Computed values

| Crystal | Space group | Method | Remark | Mixing energy relative to As2OS2 and As2OSe2 in the P1 structure [meV atom⁻¹] |
|---|---|---|---|---|
| As2OSeS | P1 | r2SCAN+D3(BJ) | doubtful: the cell and its end members may not have kept one structure | 13.02 |
| As4O2Se3S | P1 | HISS | doubtful: it includes the strain energy of another functional's geometry | 21.92 |